Computed values

Within PBE+rVV10L, MnP-type NiSi (Pnma) is found to have a density of states within about 0.2 eV of the Fermi level of 0.257 states/eV per atom.
alpha-MnTe (P63/mmc) was studied in PBE (remark: doubtful), where its density of states within about 0.2 eV of the Fermi level equals 0.137 states/eV per atom.
Within HSE06@PBE, AlIn2As3 (Pm) (+2.4% uniaxial strain along [100]) is found to have a calculated smallest direct gap of 0.811 eV.
AlAs (+4.5% shear strain between [001] and [110]) was studied in PET-OMat-S (machine-learned potential), where its energy relative to the unstrained cell equals 7.561 meV/atom and its shear stress equals 2.313 GPa.
Within MACE-MPA-0 (machine-learned potential), HfTi4Al2N7 (R3m) is found to have a formation energy of -1.56 eV per atom.
A 2D sheet of TeO2 was studied in PBE, where its ionization energy equals 6.08 eV.
PdNiSi2 (P21) was studied in PBE, where its density of states at the Fermi level equals 0.254 states/eV per atom.
A sheet of SnSeTe (on the lattice of WSeTe) was studied in PBEsol, where its mean distance to the nearest neighbour equals 2.815 Å, its height between the outermost atoms equals 5.443 Å and its mean distance from the Sn site to its 6 nearest neighbours equals 3.150 Å.
GaInSe2 (R3m) (+3% biaxial strain in the (0001) plane) was studied in HSE06@PBE (remark: doubtful: the step to a band edge, which was taken from another method's bands, may not hold here), where its calculated band gap equals 0.00 eV.
MoTiS3 (P21/m) was studied in WC, where its calculated band gap equals 0.00 eV.
Within PBE, Sn3Se2Te (Immm) is found to have a formation energy of -0.36 eV per atom.
L12 Pd3Ti was studied in r2SCAN+SOC, where its mean Fermi velocity equals 2.628 10⁵ m/s, its shear modulus (Hill average) equals 92.69 GPa, its Young's modulus (Hill average) equals 240.6 GPa, its elastic constant C11 equals 284.3 GPa, its elastic constant C12 equals 155.3 GPa and its elastic constant C44 equals 118.2 GPa.
Within PET-OMAD-S (machine-learned potential), PtRu (P4/mmm) (-0.8% biaxial strain in the (001) plane) is found to have an energy relative to the unstrained cell of 2.790 meV/atom and a mean in-plane stress, positive in tension of -4.026 GPa.
Ta2SiGe (Pmm2) was studied in r²SCAN (remark: without LO-TO splitting), where its highest zone-center phonon equals 372 cm⁻¹.
Within LDA (VWN), MoOS (P4/nmm) is found to have a density of states within about 0.2 eV of the Fermi level of 0.567 states/eV per atom.
Within PET-OMAD-S (machine-learned potential), a 2D sheet of SnGeSe2 (+2% biaxial strain in its plane) is found to have an energy relative to the unstrained cell of 5.962 meV/atom and a mean in-plane stress, positive in tension of 1.038 N/m.